DFT results

When Zn₃HgS₄ [P3m1, #156] is calculated with Stillinger-Weber (force field), the volume is 21.1 Å³/atom.
When Mo₃ReS₄Se₄ [P3m1, #156] ((0001) plane strained biaxially by -0.75%) is calculated with r²SCAN+rVV10, the density of states within about 0.4 eV of the Fermi level is 0.184 states/eV per atom, the spin polarisation near the Fermi level is 49.39 % and the largest spin moment on one atom is 0.781 μB.
When In₄PAs₃ [Cm, #8] is calculated with r²SCAN, the volume is 27.6 Å³/atom.
When vysotskite (palladium sulfide) [P4₂/m, #84] is calculated with r²SCAN, the shear modulus (Hill average) is 35.68 GPa, the Young's modulus (Hill average) is 97.79 GPa, the elastic constant C11 is 179.6 GPa, the elastic constant C12 is 98.04 GPa and the elastic constant C13 is 93.30 GPa.